Computed values

(101) surface of α-cristobalite SiO₂ with 4.9 Q³ silanols per nm², reaction Zr-O-H* + LaCp3 → Zr-O-La(C5H5)2* + CpH (next cycle's ligand exchange; following O-H* + ZrCl4 → O-ZrCl3* + HCl and then O-ZrCl3* + H2O → O-ZrCl2(OH)* + HCl and then O-ZrCl2(OH)* + H2O → O-ZrCl(OH)2* + HCl and then O-ZrCl(OH)2* + H2O → O-Zr(OH)3* + HCl; the grafted Zr is bonded to one O and one OH of the surface), 1.63 nm² cell by r²SCAN+rVV10 => change in zero-point energy from the adsorbed initial state to the transition state -0.13 eV, zero-point energy correction to the transition-state energy relative to the separated reactants -0.08 eV, zero-point correction to the adsorption energy of the unreacted molecule 0.05 eV, ZPE correction to the reaction energy from separated reactants to separated products 0.02 eV
(100) germanium with a 2×1 dimer reconstruction and every dimer atom singly H-terminated, etch step (*Ge)2(*GeH)GeBr + H2O(g) → (*Ge)2GeBr(OH) + *GeH2 (H2O breaking the Ge-Ge dimer bond), 1.28 nm² cell by r²SCAN+rVV10 => ΔE_ZPE, adsorbed reactant to TS -0.03 eV, ZPE correction to the transition-state energy relative to the separated reactants 0.03 eV, ΔZPE for reactant adsorption 0.06 eV, ZPE correction to the reaction energy (separated reactants → product) -0.01 eV